Computed values

HSE06 run on Co₅PtCu₆ in #189 (remark: doubtful) finished: formation energy from the elements = -0.05 eV atom⁻¹
r2SCAN+D3(BJ)+SOC run on ordered Ga₁.₅Al₀.₅NAs in #8 (remark: doubtful: it includes the strain energy of another functional's geometry) finished: formation energy from the elements = -0.38 eV atom⁻¹
PBEsol run on VZrTa₂Ge₂ in #107 finished: formation energy from the elements = -0.39 eV atom⁻¹
LDA run on Sn4Te5Se3 in P3m1 finished: formation energy from the elements = -0.19 eV atom⁻¹
mBEEF run on HfTaNbIr in #216 finished: formation energy from the elements = -0.49 eV atom⁻¹
TM run on TiTaWMo in Pm (remark: doubtful: it includes the strain energy of another functional's geometry) finished: formation energy from the elements = -0.05 eV atom⁻¹
r2SCAN run on TiHf2CN2 in I4mm finished: formation energy from the elements = -1.65 eV atom⁻¹
mBEEF run on Zr₂SnS₆ in #164 (remark: doubtful: it includes the strain energy of another functional's geometry) finished: formation energy from the elements = -1.29 eV atom⁻¹
PBEsol run on CaRh₄P₃ in #123 finished: formation energy from the elements = -0.98 eV atom⁻¹
RPA@r2SCAN run on CTi₂ in #164 (remark: doubtful: it includes the strain energy of another functional's geometry) finished: formation energy from the elements = -0.63 eV atom⁻¹
SCAN run on Pb₂ZnSe₃ in #9 (remark: doubtful: it includes the strain energy of another functional's geometry) finished: formation energy from the elements = -0.50 eV atom⁻¹
PET-OMat-S (machine-learned potential) run on ZrTiRuN₃ in #149 finished: formation energy from the elements = -0.97 eV atom⁻¹
MACE-MPA-0 (machine-learned potential) run on NbAu2 in I4/mmm finished: formation energy from the elements = -0.11 eV atom⁻¹
rev-vdW-DF2 run on MgHfSb in P4/nmm finished: formation energy from the elements = -0.45 eV atom⁻¹
r2SCAN run on Hf₂MnRu in #225 finished: formation energy from the elements = -0.39 eV atom⁻¹
r2SCAN run on ordered Zn₂Ta₀.₅Nb₀.₅N₃ in #8 finished: formation energy from the elements = -0.65 eV atom⁻¹
LAK run on CuIn₂ in #225 finished: formation energy from the elements = -0.06 eV atom⁻¹
HSE06 run on Cu4Sn2S2Te3Se in P1 finished: formation energy from the elements = -0.30 eV atom⁻¹
rVV10 run on InGaSb2Se2Te4 in Pm finished: formation energy from the elements = -0.20 eV atom⁻¹
PET-OMAD-S (machine-learned potential) run on AlPS2TeSe in P1 finished: formation energy from the elements = -0.36 eV atom⁻¹
vdW-DF-C09 run on Ru₄PdSi₅ in #123 (remark: doubtful: it includes the strain energy of another functional's geometry) finished: formation energy from the elements = -0.56 eV atom⁻¹
MACE-MPA-0 (machine-learned potential) run on Sn3P4 in P-43m finished: formation energy from the elements = 0.06 eV atom⁻¹
PBEsol run on RhIr2Mg3 in P4/mmm finished: formation energy from the elements = -0.24 eV atom⁻¹
WC run on WPt₂Cu in #123 (remark: doubtful: it includes the strain energy of another functional's geometry) finished: formation energy from the elements = -0.27 eV atom⁻¹